When an unsupported (110) slab of rutile TiO2 (space group P42/mnm) containing 6 cation layers (2×1 surface cell, unpassivated surfaces, 1 Ta_Ti and 1 N_O co-doping per 38 Å² supercell, dopants in the first (outermost) cation layer) is calculated with one-shot HSE06 on r2SCAN+rVV10 orbitals and geometries (remark: the same calculation in r2SCAN+rVV10 missed its lab check), the E_seg (vs. film center, < 0 favorable) is -0.376 eV per Ta.